Computed values

[r2SCAN+SOC] rhombohedral SrCa₃Pt₂Pd (#160), R3m site ordering, fraction of unlike pairs = 25% (remark: doubtful: it includes the strain energy of another functional's geometry): energy relative to the R3m order with 50% unlike pairs = 6.571 meV/atom